Calculated properties

formula, symmetry, case, method, remark, photoluminescence (PL) emission energy of divalent manganese from r2SCAN with a Hubbard U correction [eV]
MgGa2SiN4, I-42m, -, "r2SCAN+U, scaled to measurement", -, 1.99
Ba3SrTa2O9, P63/mmc, -, "r2SCAN+U, scaled to measurement", -, 2.07
MgAlON, Pca21, -, "r2SCAN+U, scaled to measurement", -, 2.35
ZnAlON, Pmc21, -, "r2SCAN+U, scaled to measurement", -, 1.80
Rb4Zn3F10, I4/mmm, -, "r2SCAN+U, scaled to measurement", -, 2.12
ordered CaZr0.25Ti0.75SiO5, P-1, -, "r2SCAN+U, scaled to measurement", -, 1.89
Cd2SiS4, I-42m, -, "r2SCAN+U, scaled to measurement", -, 1.90
Ca2AlTaO6, P21/c, "ion: Mn2+, site: Ca", "r2SCAN+U, scaled to measurement", -, 2.026
geikielite (MgTiO3), R-3, -, "r2SCAN+U, scaled to measurement", -, 1.71
CdSiN2, Pna21, -, "r2SCAN+U, scaled to measurement", -, 2.27
Cs4Mg3Cl10, Cmce, -, "r2SCAN+U, scaled to measurement", -, 1.99
CaPtO3, Cmcm, -, "r2SCAN+U, scaled to measurement", -, 2.08
AgMg2InSe4, Pmn21, -, "r2SCAN+U, scaled to measurement", -, 2.18
CaLa2GeO6, P21/c, -, "r2SCAN+U, scaled to measurement", -, 1.89
MgCdSeS, P3m1, -, "r2SCAN+U, scaled to measurement", -, 2.37
ordered Mg0.5Cd0.5Se, Pna21, -, "r2SCAN+U, scaled to measurement", -, 2.28
CaMgB2O5, P21/c, -, "r2SCAN+U, scaled to measurement", -, 1.87
corundum-type Mg4Nb2O9, -, -, "r2SCAN+U, scaled to measurement", -, 1.47
Mg2CdSeS2, Cmc21, -, "r2SCAN+U, scaled to measurement", -, 2.36
ordered Mg0.5Cd0.5Br2, R-3m, "ion: Mn2+, site: Mg", "r2SCAN+U, scaled to measurement", -, 1.977
CaMgGeO4, Pnma, -, "r2SCAN+U, scaled to measurement", "relaxed in a mixed state, so perhaps too high", 2.03
AgZn2AlS4, I-42m, -, "r2SCAN+U, scaled to measurement", -, 2.09
MgS2O7, P-1, -, "r2SCAN+U, scaled to measurement", -, 2.01
CaGeF6, R-3, -, "r2SCAN+U, scaled to measurement", -, 2.36